First-principles data

With HSE06 hybrid DFT, we obtain for the (100) Mo4 V1 surface [#12] (slab thickness = 12.6 Å) a density of states within about 0.2 eV of the Fermi level of 0.521 states/eV per atom.
Calculations on the (110) Cu4 Ni1 Pt5 surface [#123] (slab thickness = 7.7 Å) with HSE06 hybrid DFT yield a density of states within about 0.2 eV of the Fermi level of 0.300 states/eV per atom, a spin polarisation near the Fermi level of 5.08 % and a largest spin moment on one atom of 1.430 μB.
With SOGGA, we obtain for the (010) Cu1 Pd4 Sn1 surface [#12] (slab thickness = 17.2 Å) a density of states within about 0.2 eV of the Fermi level of 0.490 states/eV per atom.
Calculations on Y5GeTe4 [I4/m] with DFT-LDA yield a density of states within about 0.2 eV of the Fermi level of 0.518 states/eV per atom.